DFT results

Rh3SnH (Pm-3m)
functional: r2SCAN
V/N: 12.5 Å³ per atom